DFT results

crystal & case & functional & remark & quadrupole coupling C_Q of ¹¹⁵In [MHz] \\
\hline
a-InGaZnO4 (cooling rate 3 K/ps) & In atom (bonded to 5 O; 3.34 Å from the defect) at interstitial H (charge -1; as H on metal; nearest metals Ga at 1.7 Å, Zn at 1.8 Å, Ga at 2.5 Å, In at 2.9 Å and In at 3.2 Å) & LAK on r2SCAN geometries & such values missed their lab check, which had only other elements; a learned potential made the glass; usually not the lowest form at this charge & 333 \\